| compound | system | theory | remark | σ_ion (total, electron impact, 10 eV) [Å²] | σ_ion (total, electron impact, 12 eV) [Å²] | σ_ion (total, electron impact, 15 eV) [Å²] | σ_ion (total, electron impact, 20 eV) [Å²] | σ_ion (total, electron impact, 30 eV) [Å²] | σ_ion (total, electron impact, 50 eV) [Å²] |
|---|---|---|---|---|---|---|---|---|---|
| gaseous ZnEt(NHMe) | name: ethyl(methylamido)zinc | binary-encounter-Bethe (BEB) theory on G0W0 levels//ωB97X-D3(BJ) | not checked against measurements | 0.319 | 0.930 | 2.40 | 5.50 | 10.0 | 13.9 |
| gaseous InCpCl2 | name: dichloro(cyclopentadienyl)indium | binary-encounter-Bethe (BEB) theory on G0W0 levels//ωB97X-D3(BJ) | not checked against measurements | 0.238 | 1.09 | 3.90 | 8.93 | 15.9 | 21.5 |
| gaseous IrOI2 | name: diiodooxoiridium | binary-encounter-Bethe (BEB) theory on G0W0 levels//ωB97X-D3(BJ) | not checked against measurements | 0.239 | 1.62 | 4.54 | 8.82 | 14.0 | 17.5 |
| gaseous RhMeCl2 | name: dichloro(methyl)rhodium | binary-encounter-Bethe (BEB) theory on G0W0 levels//ωB97X-D3(BJ) | not checked against measurements; a ground state's spin is unsure | 0.0103 | 0.469 | 2.55 | 6.26 | 11.2 | 15.0 |